Relaxed structures from a DFT study of Zn on W's site at the 1/2⟨111⟩ 71° mixed dislocation in W (Im-3m)

They can include metastable forms and reference structures, such as a clean host or a free molecule. Learned potentials proposed many of the starting structures, and made any amorphous part.

The defect in the dipole's cell (W608Zn), relaxed in PBEsol with the first 411 atoms held:
609
Lattice="37.532 0 -0.4553 1.2473 31.2353 0.4388 0 0 8.1959" pbc="T T T"
W 36.922 8.81 -0.157
W 25.342 1.913 -0.13
W 33.29 2.059 -0.055
W 29.279 4.149 -0.1
W 21.42 4.219 -0.142
W 37.208 4.397 -0.07
W 25.363 6.362 -0.116
W 33.159 6.452 -0.11
W 17.566 6.561 -0.118
W 29.231 8.595 -0.12
W 21.526 8.669 -0.101
W 17.797 11.057 -0.054
W 37.399 0.061 0.01
W 13.908 8.953 -0.039
W 6.756 9.249 0.12
W 10.371 11.446 0.058
W 6.653 13.708 0.131
W 2.994 11.273 0.212
W 22.564 31.059 0.244
W 3.523 6.744 0.343
W 30.574 30.956 0.372
W 3.838 2.419 0.469
W 34.691 28.949 0.456
W 7.911 0.322 0.568
W 7.907 4.784 0.565
W 15.943 0.062 0.672
W 20.04 2.066 0.737
W 11.978 2.424 0.666
W 35.546 11.012 0.735
W 27.98 1.911 0.811
W 24.043 4.155 0.781
W 31.907 4.207 0.823
W 16.131 4.413 0.751
W 27.957 6.356 0.797
W 20.171 6.474 0.792
W 35.771 6.537 0.798
W 12.288 6.76 0.789
W 24.091 8.611 0.802
W 31.803 8.641 0.783
W 16.423 8.842 0.838
W 20.313 10.959 0.836
W 35.968 2.169 0.872
W 12.826 11.303 0.92
W 16.62 13.393 0.892
W 16.709 17.959 0.935
W 9.076 9.259 1.008
W 9.16 13.718 0.997
W 12.926 15.843 0.955
W 9.161 18.182 1.005
W 5.337 20.39 1.029
W 12.977 20.359 0.983
W 1.452 22.523 1.033
W 16.852 22.491 0.982
W 9.16 22.655 1.008
W 13.052 24.835 1.013
W 5.264 24.85 1.003
W 1.271 26.945 0.972
W 17.036 26.93 1.043
W 9.16 27.111 1.008
W 5.193 29.272 0.968
W 13.122 29.267 1.047
W 5.451 11.428 1.072
W 1.678 13.475 1.123
W 5.385 15.907 1.051
W 1.591 18.018 1.079
W 21.138 28.942 1.104
W 1.912 8.925 1.174
W 25.244 30.956 1.188
W 2.36 4.516 1.311
W 6.277 6.861 1.318
W 33.258 31.059 1.315
W 2.561 0.18 1.399
W 6.558 2.53 1.437
W 37.383 29.07 1.386
W 10.575 0.283 1.526
W 14.682 2.297 1.61
W 10.719 4.663 1.593
W 22.698 1.971 1.667
W 30.627 1.967 1.747
W 26.66 4.128 1.707
W 18.784 4.309 1.671
W 34.549 4.293 1.742
W 22.768 6.404 1.702
W 30.556 6.389 1.712
W 14.949 6.658 1.708
W 26.66 8.584 1.707
W 18.968 8.748 1.732
W 34.368 8.715 1.682
W 11.452 9.096 1.848
W 15.3 11.17 1.795
W 15.421 15.735 1.838
W 7.911 11.514 1.931
W 11.654 13.638 1.864
W 7.902 15.95 1.929
W 11.69 18.141 1.892
W 15.507 20.279 1.878
W 7.886 20.421 1.924
W 4.017 22.598 1.932
W 11.729 22.629 1.912
W 15.649 24.765 1.923
W 7.863 24.883 1.917
W 3.912 27.032 1.891
W 11.777 27.084 1.933
W 7.839 29.327 1.903
W 4.376 9.074 2.019
W 4.16 13.613 1.998
W 4.102 18.114 1.963
W 15.78 29.173 1.978
W 19.877 31.177 2.043
W 0.517 11.131 2.072
W 27.909 30.916 2.146
W 0.861 6.637 2.158
W 35.952 31.177 2.249
W 5.245 0.282 2.342
W 1.129 2.289 2.257
W 5.096 4.655 2.27
W 9.261 2.533 2.429
W 13.256 0.18 2.469
W 17.369 2.176 2.541
W 9.531 6.867 2.54
W 25.342 1.913 2.602
W 29.279 4.149 2.632
W 21.42 4.219 2.59
W 13.451 4.529 2.555
W 25.363 6.362 2.616
W 33.159 6.452 2.622
W 17.566 6.561 2.614
W 29.231 8.595 2.612
W 21.526 8.669 2.631
W 36.922 8.81 2.575
W 37.399 0.061 2.742
W 33.29 2.059 2.677
W 37.208 4.397 2.662
W 13.908 8.953 2.693
W 17.797 11.057 2.678
W 14.137 13.515 2.74
W 10.371 11.446 2.79
W 10.42 15.925 2.807
W 14.206 18.062 2.78
W 6.628 18.173 2.849
W 10.435 20.409 2.82
W 6.588 22.644 2.835
W 14.294 22.57 2.815
W 2.66 24.786 2.824
W 10.456 24.877 2.831
W 6.541 27.09 2.815
W 2.529 29.18 2.769
W 10.478 29.326 2.844
W 6.756 9.249 2.852
W 2.994 11.273 2.944
W 6.653 13.708 2.863
W 2.88 15.809 2.904
W 2.798 20.323 2.869
W 14.401 27.02 2.856
W 18.451 29.062 2.905
W 22.564 31.059 2.976
W 3.523 6.744 3.075
W 30.574 30.956 3.104
W 3.838 2.419 3.201
W 34.69 28.949 3.188
W 7.911 0.322 3.3
W 7.907 4.784 3.297
W 15.943 0.062 3.404
W 11.978 2.424 3.398
W 27.98 1.911 3.543
W 20.04 2.066 3.469
W 24.043 4.155 3.513
W 16.131 4.413 3.483
W 27.957 6.356 3.529
W 20.171 6.474 3.524
W 35.771 6.537 3.53
W 12.288 6.76 3.521
W 24.091 8.611 3.534
W 31.803 8.641 3.515
W 35.546 11.012 3.467
W 35.968 2.169 3.604
W 31.907 4.207 3.555
W 16.423 8.842 3.57
W 20.313 10.959 3.568
W 16.62 13.393 3.624
W 9.076 9.259 3.741
W 12.826 11.303 3.652
W 9.16 13.718 3.729
W 12.926 15.843 3.687
W 16.709 17.959 3.667
W 9.161 18.182 3.737
W 12.977 20.359 3.715
W 16.852 22.491 3.714
W 9.16 22.655 3.74
W 13.052 24.835 3.745
W 5.264 24.85 3.735
W 1.271 26.945 3.704
W 9.16 27.111 3.74
W 5.193 29.272 3.7
W 5.451 11.428 3.804
W 5.385 15.907 3.783
W 1.591 18.018 3.811
W 5.337 20.39 3.761
W 1.452 22.523 3.765
W 17.036 26.93 3.775
W 21.138 28.942 3.835
W 13.122 29.267 3.779
W 1.912 8.925 3.906
W 1.678 13.475 3.855
W 25.244 30.956 3.92
W 2.36 4.516 4.043
W 6.277 6.861 4.05
W 33.258 31.059 4.047
W 2.561 0.18 4.131
W 37.383 29.07 4.118
W 6.558 2.53 4.169
W 10.576 0.283 4.258
W 14.682 2.297 4.342
W 10.719 4.663 4.325
W 22.698 1.971 4.399
W 26.66 4.128 4.439
W 18.784 4.309 4.403
W 22.768 6.404 4.434
W 30.556 6.389 4.444
W 14.949 6.658 4.44
W 26.66 8.584 4.439
W 34.368 8.715 4.414
W 30.627 1.967 4.479
W 34.549 4.293 4.474
W 18.968 8.748 4.464
W 15.3 11.17 4.526
W 11.452 9.096 4.58
W 11.655 13.638 4.596
W 15.421 15.735 4.57
W 11.69 18.141 4.624
W 15.507 20.279 4.61
W 11.729 22.629 4.644
W 7.863 24.883 4.649
W 3.912 27.032 4.623
W 7.839 29.327 4.635
W 7.911 11.514 4.663
W 4.16 13.613 4.73
W 7.902 15.95 4.661
W 4.102 18.114 4.695
W 7.886 20.421 4.656
W 4.017 22.598 4.664
W 15.649 24.765 4.655
W 11.777 27.084 4.665
W 15.78 29.173 4.71
W 4.376 9.074 4.751
W 0.517 11.131 4.804
W 19.877 31.177 4.775
W 0.861 6.637 4.89
W 27.908 30.916 4.878
W 1.129 2.289 4.989
W 5.096 4.655 5.002
W 35.952 31.177 4.981
W 5.245 0.282 5.074
W 13.256 0.18 5.201
W 9.261 2.533 5.161
W 25.342 1.913 5.334
W 17.369 2.176 5.273
W 21.42 4.219 5.322
W 13.451 4.529 5.287
W 25.363 6.362 5.348
W 17.566 6.561 5.346
W 9.53 6.866 5.272
W 29.231 8.595 5.344
W 36.922 8.81 5.307
W 33.29 2.059 5.409
W 29.279 4.149 5.364
W 37.207 4.397 5.394
W 33.159 6.452 5.354
W 21.526 8.669 5.363
W 13.908 8.953 5.425
W 17.797 11.057 5.41
W 37.399 0.061 5.474
W 10.371 11.446 5.522
W 14.137 13.515 5.472
W 10.42 15.925 5.539
W 14.206 18.062 5.511
W 14.294 22.57 5.547
W 6.541 27.09 5.547
W 2.529 29.18 5.501
W 6.756 9.249 5.584
W 6.653 13.708 5.595
W 2.88 15.809 5.636
W 6.628 18.173 5.581
W 2.798 20.323 5.601
W 10.435 20.409 5.552
W 6.588 22.644 5.567
W 2.66 24.786 5.556
W 10.456 24.877 5.563
W 14.401 27.02 5.588
W 18.451 29.062 5.637
W 10.478 29.326 5.576
W 2.994 11.273 5.676
W 22.564 31.059 5.708
W 3.523 6.744 5.807
W 30.574 30.956 5.836
W 3.838 2.419 5.933
W 34.69 28.949 5.92
W 7.911 0.322 6.032
W 7.907 4.784 6.029
W 15.943 0.062 6.136
W 11.978 2.424 6.13
W 20.04 2.066 6.201
W 24.043 4.155 6.245
W 16.131 4.413 6.215
W 31.803 8.641 6.246
W 35.546 11.012 6.199
W 27.98 1.911 6.275
W 35.968 2.169 6.336
W 31.907 4.207 6.287
W 27.957 6.356 6.261
W 20.171 6.474 6.256
W 35.771 6.537 6.262
W 12.288 6.76 6.253
W 24.091 8.611 6.266
W 16.423 8.842 6.302
W 20.313 10.959 6.3
W 12.826 11.303 6.384
W 16.62 13.393 6.356
W 12.926 15.843 6.419
W 16.709 17.959 6.399
W 12.977 20.359 6.447
W 16.852 22.491 6.446
W 1.271 26.945 6.436
W 5.193 29.272 6.432
W 9.076 9.26 6.472
W 5.451 11.428 6.536
W 9.16 13.718 6.46
W 5.385 15.907 6.515
W 1.591 18.018 6.543
W 9.161 18.182 6.469
W 5.337 20.39 6.493
W 1.452 22.523 6.497
W 9.16 22.655 6.472
W 13.052 24.835 6.477
W 5.264 24.85 6.467
W 17.036 26.93 6.507
W 9.16 27.111 6.472
W 13.122 29.267 6.511
W 1.912 8.925 6.638
W 1.678 13.475 6.587
W 21.138 28.942 6.567
W 25.244 30.956 6.652
W 2.36 4.516 6.775
W 6.277 6.861 6.782
W 33.258 31.059 6.779
W 2.561 0.18 6.863
W 6.558 2.53 6.901
W 37.383 29.07 6.85
W 10.575 0.283 6.99
W 22.698 1.971 7.132
W 14.682 2.297 7.074
W 18.784 4.309 7.135
W 10.719 4.663 7.057
W 34.368 8.715 7.146
W 30.627 1.967 7.211
W 26.66 4.128 7.171
W 34.549 4.293 7.206
W 22.768 6.404 7.166
W 30.556 6.389 7.176
W 14.949 6.658 7.172
W 26.66 8.584 7.171
W 18.968 8.748 7.196
W 11.452 9.096 7.312
W 15.3 11.17 7.259
W 11.654 13.638 7.328
W 15.421 15.735 7.302
W 15.507 20.279 7.342
W 7.911 11.514 7.395
W 7.902 15.95 7.393
W 4.102 18.114 7.427
W 11.69 18.141 7.356
W 7.886 20.421 7.388
W 4.017 22.598 7.396
W 11.729 22.629 7.376
W 15.649 24.765 7.387
W 7.863 24.883 7.381
W 3.912 27.032 7.355
W 11.777 27.084 7.397
W 15.78 29.173 7.442
W 7.839 29.327 7.367
W 4.376 9.074 7.483
W 0.517 11.131 7.536
W 4.16 13.613 7.462
W 19.877 31.177 7.507
W 0.861 6.637 7.622
W 27.909 30.916 7.61
W 1.129 2.289 7.721
W 5.096 4.655 7.734
W 35.952 31.177 7.713
W 5.245 0.282 7.806
W 13.256 0.18 7.933
W 9.261 2.532 7.893
W 17.369 2.176 8.005
W 13.451 4.529 8.019
W 9.531 6.866 8.004
W 14.137 13.515 8.204
W 14.206 18.062 8.244
W 2.529 29.18 8.234
W 10.42 15.925 8.271
W 6.628 18.173 8.313
W 2.798 20.323 8.333
W 10.435 20.409 8.284
W 6.588 22.644 8.299
W 14.294 22.57 8.279
W 2.66 24.786 8.288
W 10.456 24.877 8.295
W 14.401 27.02 8.32
W 6.541 27.09 8.279
W 10.478 29.326 8.308
W 2.88 15.809 8.368
W 18.451 29.062 8.369
W 33.022 10.916 -0.154
W 36.725 13.342 -0.214
W 25.385 10.831 -0.106
W 29.191 13.069 -0.135
W 21.614 13.178 -0.065
W 26.283 24.362 0.168
W 22.369 26.709 0.158
W 26.56 28.704 0.284
W 30.723 26.582 0.447
W 35.299 20.107 0.645
W 34.958 24.601 0.556
W 31.717 13.127 0.75
W 35.431 15.555 0.689
W 31.657 17.628 0.719
W 31.437 22.162 0.695
W 27.934 10.819 0.79
W 24.131 13.101 0.823
W 27.919 15.288 0.785
W 24.169 17.603 0.847
Zn 27.91 19.708 0.784
W 20.401 15.505 0.875
W 20.525 20.07 0.916
W 24.377 22.14 0.865
W 20.872 24.58 1.004
W 25.102 26.575 1.118
W 29.261 28.706 1.278
W 29.546 24.368 1.401
W 33.459 26.722 1.404
W 37.805 20.227 1.523
W 33.903 22.312 1.541
W 37.581 24.701 1.461
W 34.229 13.222 1.635
W 37.92 15.685 1.57
W 34.138 17.765 1.592
W 30.383 19.807 1.647
W 30.482 10.85 1.685
W 22.843 10.88 1.73
W 26.659 13.06 1.709
W 30.435 15.331 1.667
W 26.656 17.509 1.721
W 26.747 21.988 1.7
W 19.112 13.28 1.779
W 22.897 15.398 1.757
W 19.203 17.847 1.821
W 22.999 19.937 1.797
W 19.4 22.397 1.875
W 23.531 24.477 1.921
W 19.689 26.826 1.962
W 23.843 28.814 2.047
W 27.913 26.449 2.148
W 31.981 28.82 2.246
W 36.145 26.841 2.33
W 36.429 22.428 2.417
W 32.294 24.493 2.373
W 36.725 13.342 2.518
W 32.937 15.432 2.542
W 36.627 17.898 2.473
W 32.82 19.967 2.503
W 25.385 10.83 2.626
W 33.021 10.917 2.577
W 29.192 13.068 2.597
W 25.401 15.314 2.638
W 29.155 17.559 2.565
W 25.481 19.791 2.63
W 29.064 21.951 2.583
W 21.614 13.178 2.666
W 17.911 15.62 2.722
W 21.688 17.726 2.705
W 18.025 20.183 2.768
W 21.917 22.285 2.752
W 18.255 24.678 2.831
W 26.275 24.373 2.901
W 22.37 26.71 2.89
W 26.56 28.705 3.017
W 30.722 26.581 3.178
W 34.957 24.601 3.289
W 35.43 15.555 3.422
W 35.303 20.108 3.377
W 31.437 22.172 3.432
W 27.934 10.82 3.522
W 31.717 13.126 3.483
W 27.921 15.288 3.519
W 31.658 17.623 3.453
W 27.912 19.723 3.533
W 24.131 13.099 3.555
W 20.402 15.506 3.607
W 24.168 17.604 3.582
W 20.523 20.07 3.65
W 24.374 22.143 3.595
W 20.873 24.58 3.737
W 25.101 26.577 3.853
W 29.26 28.707 4.01
W 29.539 24.365 4.125
W 33.459 26.722 4.135
W 37.58 24.701 4.193
W 37.92 15.685 4.301
W 34.139 17.767 4.322
W 37.803 20.226 4.255
W 33.904 22.311 4.272
W 30.482 10.849 4.417
W 26.658 13.059 4.44
W 34.229 13.222 4.366
W 30.43 15.34 4.392
W 26.662 17.518 4.447
W 30.369 19.811 4.374
W 26.749 21.982 4.43
W 22.843 10.881 4.462
W 19.112 13.28 4.51
W 22.897 15.396 4.488
W 23.007 19.937 4.521
W 19.202 17.846 4.552
W 19.399 22.397 4.606
W 23.534 24.48 4.652
W 19.689 26.826 4.694
W 23.842 28.813 4.779
W 27.912 26.449 4.881
W 31.981 28.819 4.978
W 36.429 22.429 5.149
W 32.294 24.495 5.107
W 36.144 26.841 5.062
W 36.626 17.897 5.206
W 32.814 19.966 5.238
W 33.022 10.917 5.31
W 29.193 13.067 5.33
W 36.725 13.342 5.251
W 32.937 15.43 5.276
W 29.166 17.528 5.316
W 29.061 21.992 5.332
W 25.386 10.83 5.358
W 21.614 13.178 5.399
W 25.406 15.323 5.374
W 21.687 17.728 5.438
W 25.45 19.794 5.387
W 17.911 15.62 5.455
W 18.027 20.182 5.5
W 21.917 22.284 5.484
W 26.292 24.359 5.64
W 18.255 24.678 5.563
W 22.369 26.71 5.623
W 26.56 28.705 5.749
W 30.724 26.584 5.907
W 34.957 24.601 6.02
W 35.301 20.108 6.108
W 31.717 13.125 6.214
W 27.916 15.288 6.247
W 35.43 15.555 6.153
W 31.658 17.629 6.18
W 27.907 19.722 6.228
W 31.44 22.164 6.161
W 27.934 10.82 6.254
W 24.131 13.1 6.286
W 20.402 15.506 6.339
W 24.169 17.598 6.309
W 24.377 22.151 6.324
W 20.522 20.07 6.381
W 20.873 24.58 6.468
W 25.103 26.574 6.582
W 29.261 28.707 6.742
W 29.555 24.379 6.863
W 37.581 24.701 6.925
W 33.459 26.723 6.868
W 37.92 15.685 7.034
W 37.804 20.227 6.988
W 33.904 22.312 7.004
W 30.483 10.848 7.149
W 34.229 13.221 7.099
W 30.435 15.331 7.127
W 34.138 17.765 7.056
W 30.338 19.808 7.13
W 22.844 10.882 7.194
W 26.659 13.059 7.173
W 19.112 13.28 7.243
W 22.897 15.398 7.221
W 26.672 17.549 7.197
W 26.747 21.941 7.178
W 19.201 17.847 7.285
W 23.001 19.938 7.257
W 19.399 22.397 7.339
W 23.534 24.478 7.386
W 19.689 26.826 7.426
W 23.842 28.815 7.512
W 27.911 26.449 7.614
W 31.98 28.819 7.711
W 32.298 24.492 7.838
W 36.144 26.841 7.794
W 36.625 17.898 7.937
W 36.428 22.428 7.881
W 32.937 15.432 8.007
W 29.171 17.518 8.042
W 32.822 19.966 7.962
W 25.401 15.314 8.099
W 25.437 19.789 8.113
W 29.063 21.998 8.062
W 17.911 15.62 8.186
W 21.688 17.726 8.168
W 18.024 20.183 8.233
W 21.918 22.285 8.215
W 18.255 24.678 8.295
